gaseous AlCl2(AsH3), name: (arsine)dichloroaluminium
functional: binary-encounter-Bethe (BEB) theory on G0W0 levels//ωB97X-D3(BJ)
remark: not checked against measurements
rate coefficient for ionization by electron impact (Maxwell–Boltzmann distribution, k_BT_e = 2 eV): 7.2e-16 m³/s
rate coefficient for ionization by electron impact (Maxwell–Boltzmann distribution, k_BT_e = 3 eV): 4.8e-15 m³/s
rate coefficient for ionization by electron impact (Maxwell–Boltzmann distribution, k_BT_e = 5 eV): 2.8e-14 m³/s
rate coefficient for ionization by electron impact (Maxwell–Boltzmann distribution, k_BT_e = 10 eV): 1.3e-13 m³/s

gaseous AlH3(thf), name: trihydrido(tetrahydrofuran)aluminium
functional: binary-encounter-Bethe (BEB) theory on G0W0 levels//ωB97X-D3(BJ)
remark: not checked against measurements
rate coefficient for ionization by electron impact (Maxwell–Boltzmann distribution, k_BT_e = 2 eV): 4.2e-16 m³/s
rate coefficient for ionization by electron impact (Maxwell–Boltzmann distribution, k_BT_e = 3 eV): 3.4e-15 m³/s
rate coefficient for ionization by electron impact (Maxwell–Boltzmann distribution, k_BT_e = 5 eV): 2.2e-14 m³/s
rate coefficient for ionization by electron impact (Maxwell–Boltzmann distribution, k_BT_e = 10 eV): 1.2e-13 m³/s

gaseous As(SiH3), name: (silyl)arsenic
functional: binary-encounter-Bethe (BEB) theory on G0W0 levels//ωB97X-D3(BJ)
remark: not checked against measurements
rate coefficient for ionization by electron impact (Maxwell–Boltzmann distribution, k_BT_e = 2 eV): 4.7e-16 m³/s
rate coefficient for ionization by electron impact (Maxwell–Boltzmann distribution, k_BT_e = 3 eV): 3.3e-15 m³/s
rate coefficient for ionization by electron impact (Maxwell–Boltzmann distribution, k_BT_e = 5 eV): 1.9e-14 m³/s
rate coefficient for ionization by electron impact (Maxwell–Boltzmann distribution, k_BT_e = 10 eV): 8.2e-14 m³/s

gaseous BHFCl, name: chlorofluoroborane
functional: binary-encounter-Bethe (BEB) theory on G0W0 levels//ωB97X-D3(BJ)
remark: not checked against measurements
rate coefficient for ionization by electron impact (Maxwell–Boltzmann distribution, k_BT_e = 2 eV): 5.4e-17 m³/s
rate coefficient for ionization by electron impact (Maxwell–Boltzmann distribution, k_BT_e = 3 eV): 6.5e-16 m³/s
rate coefficient for ionization by electron impact (Maxwell–Boltzmann distribution, k_BT_e = 5 eV): 5.6e-15 m³/s
rate coefficient for ionization by electron impact (Maxwell–Boltzmann distribution, k_BT_e = 10 eV): 3.6e-14 m³/s